DFT results

formula, space group, functional, result
AgAuBr2Cl2, "C2/c, no. 15", r²SCAN+rVV10, nearest neighbours (Au–Cl) 2.31 Å; nearest neighbours (Au–Br) 2.46 Å; nearest neighbours (Ag–Cl) 2.70 Å
MnCl2·H2O, Pnma, r²SCAN+U+rVV10, nearest neighbours (O–H) 0.97 Å; nearest neighbours (Mn–O) 2.10 Å; nearest neighbours (H–Cl) 2.23 Å; nearest neighbours (Mn–Cl) 2.51 Å
Ta9VO25, I-4, DFT (r2SCAN), nearest neighbours (V–O) 1.71 Å; nearest neighbours (Ta–O) 1.83 Å
trigonal GeSb4Te7, -, r²SCAN+rVV10, nearest neighbours (Ge–Te) 2.98 Å; nearest neighbours (Sb–Te) 2.99 Å
Sr2RhIrSi2, P-4m2, r²SCAN+rVV10, nearest neighbours (Ir–Si) 2.38 Å; nearest neighbours (Rh–Si) 2.38 Å; nearest neighbours (Sr–Si) 3.23 Å
K3Mn2O8, "R-3m, no. 166", DFT (r2SCAN), nearest neighbours (Mn–O) 1.61 Å; nearest neighbours (K–O) 2.71 Å
Ba2SeI2, "R-3m, no. 166", r²SCAN+rVV10, nearest neighbours (Ba–Se) 3.35 Å; nearest neighbours (Ba–I) 3.41 Å
KTcBr5, P-1, r²SCAN+rVV10, nearest neighbours (Tc–Br) 2.48 Å; nearest neighbours (K–Br) 3.39 Å
CuMg2V2O8, "P21/c, no. 14", DFT (r2SCAN), nearest neighbours (V–O) 1.66 Å; nearest neighbours (Cu–O) 1.94 Å; nearest neighbours (Mg–O) 2.02 Å
NbOF3, "Aem2, no. 39", r²SCAN+rVV10, nearest neighbours (Nb–O) 1.82 Å; nearest neighbours (Nb–F) 1.87 Å
Sc3N2, P-3m1, DFT (r2SCAN), nearest neighbours (Sc–N) 2.18 Å
CdZn3Se4, "P-4m2, no. 115", r²SCAN+rVV10, nearest neighbours (Zn–Se) 2.45 Å; nearest neighbours (Cd–Se) 2.62 Å
Sr2CuGa, R3m, r²SCAN+rVV10, nearest neighbours (Cu–Ga) 2.52 Å; nearest neighbours (Sr–Cu) 3.23 Å; nearest neighbours (Sr–Ga) 3.23 Å
FeRuO4, "P21/c, no. 14", DFT (r2SCAN), nearest neighbours (Ru–O) 1.93 Å; nearest neighbours (Fe–O) 1.95 Å
Hf8C4N, "R-3m, no. 166", DFT (r2SCAN), nearest neighbours (Hf–C) 2.26 Å; nearest neighbours (Hf–N) 2.30 Å
YAt3, "C2/m, no. 12", r²SCAN+rVV10, nearest neighbours (Y–At) 3.12 Å